Computed values

TiTaVO6 (P4_2nm, No. 102), temperature: 300 by Boltzmann equation in r²SCAN+U => mean width of the phonons, as a share of their frequency, in r2SCAN+U at 300 K 3.7 %, share of the lattice thermal conductivity that is tunnelling between modes at 300 K by the Boltzmann equation in r2SCAN+U 16.08 %